DD-r2SCAN run on 3C-SiC (F-43m), interstitial H next to interstitial H, in its lowest form at each charge (remark: not checked against measurements) finished: relaxation volume of the defect with charge 0 = 8.2 Å3, biaxial strain coefficient of the defect formation energy ((001) plane, tensile positive), lowest value over all orientations, charge state 0 = -168 meV/%, max. slope of formation energy vs. (001) biaxial tensile strain across orientational variants of the defect, charge 0 = -150 meV/%, strain derivative of the defect formation energy for uniaxial stress along [110] (tensile strain positive), charge state 0, minimum over defect orientations = -131 meV/%, strain sensitivity of the defect formation energy under [110] uniaxial tensile stress, signed maximum over orientations (q = 0) = -47 meV/%
DFT (r2SCAN) run on alpha-Al2O3, pair made of a Ge-for-Al substitution and a H interstitial defect, global-minimum configuration found for each charge state (remark: not checked against measurements) finished: relaxation volume of the defect with charge 0 = 6.4 Å3, dE_f/dε for biaxial strain in the (001) plane, tension positive, q = 0 = -307 meV/%, strain coefficient of the formation energy for uniaxial stress along [100], tension positive, charge state q = 0 = -108 meV/%
r2SCAN (VASP) run on cubic Ag (Fm-3m, No. 225), Ga on Ag's site at the intrinsic stacking fault on (111) finished: defect relaxation volume away from the fault, in the bulk-like region = -1.5 Å3
DD-r2SCAN run on quartz (SiO2) (P3_221, No. 154), pair made of a F-for-O substitution and a F-for-O substitution, global-minimum configuration found for each charge state (remark: the pair may not be bound; not checked against measurements) finished: relaxation volume (charge state -2, electron reservoir at the VBM) = -4.4 Å3, relaxation volume (charge state -2, electron reservoir at the CBM) = -45.7 Å3, dΔE_f/dε for (001) in-plane biaxial strain (positive in tension), q = -2, ε_F = 0 at the VBM = 23 meV/%, strain derivative of the defect formation energy for uniaxial stress along [100] (tensile strain positive), charge state -2, E_F at the VBM, minimum over defect orientations = -42 meV/%, max. dE_f/dε over orientations (uniaxial stress ∥ [100], tensile ε > 0, q = -2, E_F = E_VBM) = 75 meV/%
DD-r2SCAN run on rhombohedral perovskite AlLaO3, F-for-O substitution, global-minimum configuration found for each charge state (remark: rough, as the host's stress is far from linear; not checked against measurements) finished: relaxation volume (charge state +1, electron reservoir at the VBM) = 0.8 Å3, relaxation volume (charge state +1, electron reservoir at the CBM) = -0.5 Å3, dΔE_f/dε for (001) in-plane biaxial strain (positive in tension), q = +1, ε_F = 0 at the VBM = -15 meV/%, strain derivative of the defect formation energy for uniaxial stress along [100] (tensile strain positive), charge state +1, E_F at the VBM, minimum over defect orientations = -10 meV/%, max. dE_f/dε over orientations (uniaxial stress ∥ [100], tensile ε > 0, q = +1, E_F = E_VBM) = 0 meV/%
DFT (r2SCAN) run on Ir, B interstitial defect, in the energetically most favorable arrangement on its migration route (remark: the same calculation in PBEsol missed its lab check) finished: relaxation volume = 8.7 Å3
DFT (PBEsol) run on Pt, substitutional Si atom (remark: this method missed its lab check) finished: relaxation volume = -2.5 Å3, slope of the defect formation energy versus biaxial strain in the (111) plane (tensile positive) = 35 meV/%, formation energy change per unit tensile strain under [100] uniaxial stress = 8 meV/%
DFT (r2SCAN) run on orthorhombic NiSi (Pnma, No. 62), F trapped at a vacancy of Si, F in 3-fold Ni coordination (remark: rough, from a coarse k-mesh) finished: relaxation volume = 0.9 Å3